Crystal	Symmetry	Method	Result
K3(B12H12)Cl	R-3m	r2SCAN shifted to the HSE06 gap	RI at 589 nm (polarization ⊥ c) 1.78; c-axis refractive index at 589 nm 1.77
ordered Ba$_{0.5}$Sr$_{0.5}$GaSi	P$\bar{3}$m1	r²SCAN	EFG V$_{zz}$ (Ba) -2.54 ×10²¹ V/m²; asymmetry parameter η of the Ba EFG tensor 0.00; magnitude of the Ba quadrupole coupling constant 14.5 MHz; highest pure quadrupole resonance frequency of barium 7.25 MHz; EFG V$_{zz}$ (Sr) 1.00 ×10²¹ V/m²; asymmetry parameter η of the Sr EFG tensor 0.00
DyFe2B2	I4/mmm	r²SCAN	Re(ε) at 633 nm 4.3; ε″(633 nm) 17
BaCoO$_3$	Cmcm	r2SCAN+U	minimum Co–O interatomic distance 1.79 Å; minimum Ba–O interatomic distance 2.78 Å
NaMgAl(SO4)3	R3c, #161	r²SCAN	in-plane electron effective mass m*$_{ab}$ 0.53 mₑ; c-axis electron effective mass 0.56 mₑ
C$_8$H$_{14}$N$_4$S	P$\bar{1}$	r2SCAN+rVV10	electron band mass 15.00 mₑ
Na$_2$SeF$_6$	P$\bar{3}$1m	r²SCAN	calculated minimum vertical gap between the valence and conduction bands 4.71 eV
Sc$_2$Pd$_5$Pt	Pbam	r²SCAN	PDOS(E$_F$) of scandium 3d orbitals per eV per atom of Sc 0.38; PDOS(E$_F$) of palladium 4d orbitals per eV per atom of Pd 0.52; PDOS(E$_F$) of platinum 5d orbitals per eV per atom of Pt 0.70
C$_{21}$H$_{21}$ClSn	R3	r2SCAN+rVV10	per-atom electron population of the occupied Cl(3p) states 5.5; VBM-referenced center of mass of the occupied Cl 3p partial DOS -2.46 eV
Ag$_4$Cu$_3$F$_{10}$	I4/mmm	r²SCAN	bulk modulus K 89 GPa
ordered Na$_{0.8}$Li$_{0.2}$At	R$\bar{3}$m	r2SCAN+rVV10 shifted to the HSE06 gap	lowest photon energy with direct absorption coefficient α$_{dir}$ ≥ 1 μm⁻¹ 3.45 eV; calculated excess of the optical onset over the energy gap 0.02 eV; lowest photon energy with direct absorption coefficient α$_{dir}$ ≥ 10 μm⁻¹ 4.46 eV; coefficient of direct absorption for 589 nm light 0.00 per μm; ideal solar cell efficiency η (thickness L = 0.5 μm, direct absorption) 1.4 %
Sc$_2$AlN	P6$_3$/mmc	r²SCAN	average imaginary part of the interband relative permittivity (800–2500 nm) 20